DFT results

When an As atom occupying a Si lattice site next to a F atom occupying an O lattice site in quartz (SiO₂) (P3₂21, trigonal) (charge +1, spin 1/2, about C1 symmetry, nucleus: O with 1 Si at 1.67 Å and 1 As at 1.71 Å, 1.71 Å from the atom with the most spin) is calculated with HSE (remark: this charge is never the stable one), the net p spin on the atom (in its PAW sphere) is 0.137 electrons. We ran HSE on a Mg atom occupying a Hf lattice site in baddeleyite-type HfO₂ (charge -1, spin 1/2, about C1 symmetry, nucleus: O with 2 Hf at 2.16 to 2.23 Å and 1 Mg at 2.17 Å, with the most spin) (remark: this charge is never the stable one) and found that its net p spin on the atom (in its PAW sphere) is 0.684 electrons. We ran HSE on In on Al's site in alpha-Al2O3 (R-3c) (charge -1, spin 1/2, about C3 symmetry, nucleus: O with 3 Al at 1.82 to 1.93 Å and 1 In at 2.34 Å, 2.34 Å from the atom with the most spin, mean of 3 alike) (remark: this charge is never the stable one) and found that its net p spin on the atom (in its PAW sphere) is 0.014 electrons. When a vacant Ti site in rutile (TiO₂) (charge 0, spin 1, about C1 symmetry, nucleus: O with 1 O at 1.21 Å and 2 Ti at 2.41 to 2.61 Å, 1.21 Å from the atom with the most spin) is calculated with HSE (remark: the state is in doubt), the net p spin on the atom (in its PAW sphere) is 0.678 electrons. When C on N's site in wurtzite AlN (P63mc) (charge 0, spin 1/2, about Cs symmetry, nucleus: N with 4 Al at 1.89 to 1.92 Å, 3.08 Å from the atom with the most spin) is calculated with HSE, the net p spin on the atom (in its PAW sphere) is 0.044 electrons. When Cu on Ga's site in wurtzite GaN (P63mc) (charge 0, spin 1, about Cs symmetry, nucleus: N with 3 Ga at 1.91 to 1.95 Å and 1 Cu at 1.96 Å, 1.96 Å from the atom with the most spin, mean of 2 alike) is calculated with HSE, the net p spin on the atom (in its PAW sphere) is 0.109 electrons. When a N-on-O antisite next to an interstitial H atom in N2 O1 Si2 (Cmc2₁, orthorhombic) (charge -1, spin 1/2, about Cs symmetry, nucleus: N with 3 Si at 1.70 to 1.77 Å, 1.77 Å from the atom with the most spin, mean of 2 alike) is calculated with HSE (remark: this charge is never the stable one), the net p spin on the atom (in its PAW sphere) is 0.013 electrons. We ran HSE on a Cu atom occupying a Zr lattice site in m-ZrO₂ (charge -2, spin 1/2, about C1 symmetry, nucleus: O with 1 Cu at 1.96 Å and 3 Zr at 2.13 to 2.25 Å, 1.96 Å from the atom with the most spin) and found that its net p spin on the atom (in its PAW sphere) is 0.038 electrons.